First-principles data

- AuGaAl (F4̄3m), (110) facet, 10.8 Å thick film: DFT-PBE average DOS within approximately ±0.2 eV of the Fermi level 0.367 states/eV per atom
- ZnTiO₃ (C2/m): rigid-ion Morse (force field) average volume per atom 11.4 A^3/atom